r2SCAN+rVV10 run on P63/mmc NiAs(10-10) on F-43m GaSb(110) finished: minimum atom–atom distance between film and substrate = 2.51 Å, interfacial dipole energy = 0.57 eV
r2SCAN+rVV10 run on film of cubic ZrC (100) on cubic ScPtSb (110) finished: minimum atom–atom distance between film and substrate = 2.30 Å, interfacial dipole energy = 0.16 eV
r2SCAN+rVV10 run on film of rhombohedral PtCoO2 (01-12) on trigonal HfS2 (0001) finished: minimum atom–atom distance between film and substrate = 2.45 Å, interfacial dipole energy = -0.24 eV
r2SCAN+rVV10 run on film of hexagonal Er (0001) on trigonal SrMg2N2 (0001) finished: minimum atom–atom distance between film and substrate = 2.67 Å, interfacial dipole energy = 2.16 eV
r2SCAN+rVV10 run on film of cubic TmIn3 (110) on orthorhombic BaCu2Se2 (001) finished: minimum atom–atom distance between film and substrate = 2.60 Å, interfacial dipole energy = -1.38 eV
r2SCAN+rVV10 run on film of tetragonal CuMnAs (001) on monoclinic HfSe3 (101) finished: minimum atom–atom distance between film and substrate = 2.38 Å, interfacial dipole energy = -0.75 eV
r2SCAN+rVV10 run on F-43m ScPtSb(110) on P6222 CrSi2(10-10) finished: minimum atom–atom distance between film and substrate = 2.60 Å
r2SCAN+rVV10 run on film of rhombohedral Bi (0001) on rhombohedral Sr3P2O8 (0001) finished: minimum atom–atom distance between film and substrate = 3.56 Å, interfacial dipole energy = 0.64 eV
r2SCAN+rVV10 run on Cmcm HfGe2(010) on P-4m2 InGaSb2(100) [zincblende (110)] finished: minimum atom–atom distance between film and substrate = 2.71 Å, interfacial dipole energy = -0.73 eV
r2SCAN+rVV10 run on P63/mmc Zr(0001) on P21/c LaTaO4(100) finished: minimum atom–atom distance between film and substrate = 2.15 Å, interfacial dipole energy = 2.06 eV
r2SCAN+rVV10 run on Fm-3m HfB12(110) on P21/c Mg3P2O8(011) finished: minimum atom–atom distance between film and substrate = 2.05 Å, interfacial dipole energy = -0.51 eV
r2SCAN+rVV10 run on film of trigonal Co2AlSi2 (01-11) on tetragonal Cu2CdSiTe4 (001) finished: minimum atom–atom distance between film and substrate = 2.25 Å, interfacial dipole energy = 0.56 eV
r2SCAN+rVV10 run on film of rhombohedral SrCeN2 (10-14) on cubic C (100) finished: minimum atom–atom distance between film and substrate = 2.65 Å, interfacial dipole energy = -2.06 eV
r2SCAN+rVV10 run on film of cubic ScAl3 (110) on tetragonal SnO2 (100) finished: minimum atom–atom distance between film and substrate = 1.75 Å, interfacial dipole energy = -2.44 eV
r2SCAN+rVV10 run on film of orthorhombic BaAg2 (011) on hexagonal BN (0001) finished: minimum atom–atom distance between film and substrate = 3.28 Å, interfacial dipole energy = 0.58 eV
r2SCAN+rVV10 run on film of hexagonal NbGe2 (0001) on trigonal Te (10-10) finished: minimum atom–atom distance between film and substrate = 2.60 Å, interfacial dipole energy = -0.34 eV
r2SCAN+rVV10 run on film of monoclinic MnPS3 (001) on cubic C (100) finished: minimum atom–atom distance between film and substrate = 3.24 Å
r2SCAN+rVV10 run on film of orthorhombic Co2Si (001) on cubic LaN (100) finished: minimum atom–atom distance between film and substrate = 1.78 Å, interfacial dipole energy = 2.38 eV
r2SCAN+rVV10 run on film of trigonal Sb2Te (0001) on cubic MgSc2S4 (110) finished: minimum atom–atom distance between film and substrate = 2.96 Å, interfacial dipole energy = -0.11 eV
r2SCAN+rVV10 run on Ccce AuSn4(001) on Pbam Ca2SnO4(010) finished: minimum atom–atom distance between film and substrate = 2.08 Å, interfacial dipole energy = -0.62 eV
r2SCAN+rVV10 run on film of cubic NdSe (100) on SnSe (010) (Cmcm) finished: minimum atom–atom distance between film and substrate = 3.14 Å, interfacial dipole energy = -0.98 eV
r2SCAN+rVV10 run on film of cubic LaSn3 (100) on orthorhombic Ag2GeS3 (100) finished: minimum atom–atom distance between film and substrate = 2.69 Å, interfacial dipole energy = -1.33 eV
r2SCAN+rVV10 run on Im-3m V(100) on I-42m Cu2HgSiTe4(001) finished: minimum atom–atom distance between film and substrate = 2.66 Å, interfacial dipole energy = -1.18 eV
r2SCAN+rVV10 run on film of tetragonal Hf3Si2 (100) on orthorhombic Ag2O3 (010) finished: minimum atom–atom distance between film and substrate = 1.63 Å, interfacial dipole energy = -1.95 eV